Computed values

According to r2SCAN+rVV10, an unsupported 3-cation-layer ZrO₂ (101) slab cleaved from the monoclinic P21/c phase (bare) (remark: not checked against measurements; it may have no barrier to the lower form; only metastable) has an average bond length in cation layer 1 from the surface (averaged over both surfaces) of 2.028 Å and an average bond length in cation layer 2 from the surface (averaged over both surfaces) of 2.103 Å. At the ωB97M-V/SMD//B3LYP-D4 level, the first transition state in the aqueous cleavage of the Si-N bond of Si(NHSiH3)2F-NHSiH3 (a cluster model of silicon nitride) by H3PO4 (3 further explicit waters, etchant at 1 mol/L, associative path; at this point: Si-O forms) shows a Si-N WBO (bond to leaving group) of 0.75, an IAO atomic charge at the Si centre of 1.84 e, an IAO-derived partial atomic charge on the N being displaced of -1.17 e and a Wiberg index for the partially formed Si-O bond of 0.06. According to r2SCAN+rVV10, SiH3(NMe2) adsorbed on bare Si0.5Ge0.5(100), with buckled dimers (p(2×2)) (coverage 0.82 per nm², intact) (remark: one random arrangement of the alloy; at best metastable, as a reacted form is lower in r2SCAN+rVV10) has a net QTAIM charge of the adsorbate of -0.12 e and a shift in the local vacuum level above the surface upon adsorption of -0.97 eV. According to HSE06, B_{Ga} in Ga1 N1 (net spin 1 μB at charge +1 and 0 μB at charge 0) (remark: from an extrapolated curve; such barriers missed their lab check, and real ones can be far lower) has a ΔEb for e⁻ capture (Marcus), initial charge state +1 of 0.59 eV, a hole capture barrier Eb (classical, CCD, initial charge state q = 0) of 0.48 eV and a hole capture barrier from Marcus theory (initial charge state 0) of 0.31 eV. According to RPBE//rev-vdW-DF2, the dissociation of adsorbed CCOH into adsorbed CCO and H on Cu(111) (remark: not checked against measurements) has a ΔE of reaction with adsorbates at infinite separation of -1.13 eV. At the B2GP-PLYP-D3(BJ)//ωB97X-D3(BJ) level, the gas-phase ion-pair dissociation e⁻ + MnBr(CO)₃ → Mn(CO)₃⁺ + Br⁻ + e⁻ (remark: not checked against measurements) shows a reaction threshold energy from thermochemistry at 0 K of 7.62 eV. According to HSE06, an O-vacancy center plus extra H in the near-interface region of the HfO₂/Si(001) structure (0.3 Å into the amorphous HfO2 from interface 1, the upper (001) face of Si against HfO2) (remark: one site in one model; the passivant doesn't stay bonded at the defect; the defect moves or rebonds away from this site) has a net spin moment, q = +2 of 1 μ_B, a H–O bond length, the shortest bond of the H atom, in charge state +2 of 0.972 Å, an IAO charge of the H atom, charge state +2 of 0.39 e and a highest Hirshfeld atomic spin density, on Si, q = +2 of 0.13 μ_B. According to r2SCAN+rVV10 on rescaled r2SCAN geometries, interstitial N in Al3Sc [Pm-3m] (most stable site, N next to 4 Al and 2 Sc, N taken from N2 gas) (remark: not checked against measurements) has a dissolution energy neglecting zero-point vibrations of -0.77 eV and an E_sol incl. r2SCAN ZPE of -0.76 eV.